First-principles data

Hf<sub>2</sub>ZrNbO<sub>8</sub> (#25), +1.6% (001) biaxial strain
functional: r2SCAN
remark: doubtful
electronic DOS in a window of about ±0.4 eV centered on the Fermi energy: 0.301 states/eV per atom

NbZrO<sub>4</sub> (#7)
functional: PBEsol
electronic DOS in a window of about ±0.4 eV centered on the Fermi energy: 0.436 states/eV per atom

CuZn<sub>7</sub>O<sub>8</sub> (#38)
functional: AM05
remark: doubtful: the run may have ended in a false, metastable or unconverged electronic or spin state
electronic DOS in a window of about ±0.4 eV centered on the Fermi energy: 0.249 states/eV per atom
maximum local spin moment: 0.000 Bohr magnetons

RuNiAl2 (P4mm), +1.5% uniaxial strain along [001], other dimensions held
functional: RPBE
electronic DOS in a window of about ±0.4 eV centered on the Fermi energy: 0.490 states/eV per atom
strain energy E<sub>s</sub>: 2.753 meV atom⁻¹
uniaxial tensile stress (negative in compression): 4.170 GPa

NbZrSi2O8 (I-4m2), +1.5% biaxial strain in the (110) plane
functional: PBEsol
electronic DOS in a window of about ±0.4 eV centered on the Fermi energy: 0.254 states/eV per atom
strain energy E<sub>s</sub>: 4.313 meV atom⁻¹
average in-plane normal stress (+ tensile, − compressive): 4.462 GPa

TiSSe (#156)
functional: r2SCAN+rVV10
electronic DOS in a window of about ±0.4 eV centered on the Fermi energy: 0.262 states/eV per atom

Tl<sub>5</sub>Bi<sub>3</sub> (#140), +0.75% strain applied along the [100] axis
functional: LDA
electronic DOS in a window of about ±0.4 eV centered on the Fermi energy: 0.521 states/eV per atom
strain energy E<sub>s</sub>: 0.125 meV atom⁻¹
uniaxial tensile stress (negative in compression): 0.152 GPa

W<sub>2</sub>TiMoSe<sub>8</sub> (#25), P = 1.5 GPa
functional: rev-vdW-DF2
electronic DOS in a window of about ±0.4 eV centered on the Fermi energy: 0.320 states/eV per atom